* Pd3S4 [Fd-3m], Se substituting for S, 1 in 32: DFT-PBEsol electronic DOS in a window of about ±0.4 eV centered on the Fermi energy 0.438 states/eV per atom
* Si2CGe [#26], neutral vacant Si site (Va_Si) (site 4 of 4), 32-atom supercell: WC electronic DOS in a window of about ±0.4 eV centered on the Fermi energy 0.205 states/eV per atom
* orthorhombic Cu2GeSe3, Co-on-Cu substitution (Co_Cu), 10% Co-doped: DFT (LDA) electronic DOS in a window of about ±0.4 eV centered on the Fermi energy 0.274 states/eV per atom, spin polarization P close to the Fermi level -24.33 %, total magnetization of the cell 2.179 μ_B, largest atomic spin magnetic moment 1.793 μ_B
* V5RuGe2 [#115]: vdW-DF-cx electronic DOS in a window of about ±0.4 eV centered on the Fermi energy 0.634 states/eV per atom
* CaCu3S3 [#148], neutral native S interstitial (S_i), 28-atom supercell: DFT-HSE06 electronic DOS in a window of about ±0.4 eV centered on the Fermi energy 0.382 states/eV per atom
* Sr2Pd2Zn3 [#12], neutral Pd-on-Zn antisite (Pd_Zn) (4-fold site), 28-atom supercell: DFT-HSE06 electronic DOS in a window of about ±0.4 eV centered on the Fermi energy 0.365 states/eV per atom
* Ta3W2Mo [#6]: r²SCAN+D3(BJ)+SOC electronic DOS in a window of about ±0.4 eV centered on the Fermi energy 0.734 states/eV per atom
* InGe3 [I4/mmm]: DFT-PBEsol electronic DOS in a window of about ±0.4 eV centered on the Fermi energy 0.497 states/eV per atom
* Ir3Cu [#12]: DFT (LDA) electronic DOS in a window of about ±0.4 eV centered on the Fermi energy 0.932 states/eV per atom
* Zr2AuAg [#99]: DFT-PBEsol electronic DOS in a window of about ±0.4 eV centered on the Fermi energy 0.536 states/eV per atom
* Cu3Sn [I4/mmm], neutral C interstitial, 32-atom cell: r²SCAN+D3(BJ)-ATM electronic DOS in a window of about ±0.4 eV centered on the Fermi energy 0.289 states/eV per atom
* Y5Si3 [P63/mcm], Be substituting for Si, 1 in 18: DFT-PBEsol electronic DOS in a window of about ±0.4 eV centered on the Fermi energy 0.727 states/eV per atom